Task: estimate the r²SCAN result for intermetallic Ni4Cu2Zn (space group No. 12).
Answer: volume 11 Å³/atom

Task: estimate the r²SCAN result for Ti4Ir7Ge6 (titanium iridium germanide) (space group No. 229).
Answer: volume 15 Å³/atom

Q: What does r²SCAN give for intermetallic Sc5Ni4Ga (space group No. 123)?
A: The volume is 16 Å³/atom.

Task: estimate the r²SCAN+U+rVV10 result for CsCu2TcCl8 (cesium copper technetium chloride) (space group No. 12).
Answer: volume 26 Å³/atom

Task: estimate the r²SCAN+rVV10 result for C14H34N4O4 (space group No. 2).
Answer: volume 8 Å³/atom

Task: estimate the r²SCAN result for intermetallic LaMgAuZn2 (space group No. 44).
Answer: volume 21 Å³/atom

Task: estimate the r²SCAN result for intermetallic BaRhZn (space group No. 187).
Answer: volume 25 Å³/atom

Task: estimate the r²SCAN result for Ge13Si18P (space group No. 6).
Answer: volume 21 Å³/atom

Q: What does r²SCAN give for Ba2Zn2Ga3 (space group C2/m)?
A: The volume is 27 Å³/atom.

Q: What does r²SCAN give for Sr2InAlS5 (strontium indium aluminum sulfide) (space group No. 36)?
A: The volume is 23 Å³/atom.

Q: What does r²SCAN give for La5N4F (space group No. 71)?
A: The volume is 18 Å³/atom.

Q: What does r²SCAN give for Ba8PdPt2In (space group P2/m)?
A: The volume is 48 Å³/atom.

Task: estimate the r²SCAN result for intermetallic HfCoNiGa (space group No. 216).
Answer: volume 14 Å³/atom

Task: estimate the r²SCAN+rVV10 result for CsCe2S4 (cesium cerium sulfide) (space group No. 62).
Answer: volume 29 Å³/atom

Q: What does r²SCAN give for TlPuO2(CO3) (space group P63/mmc)?
A: The volume is 15 Å³/atom.

Q: What does r²SCAN+rVV10 give for Na3(NO3)(SO4)·H2O (space group P21/m)?
A: The volume is 12 Å³/atom.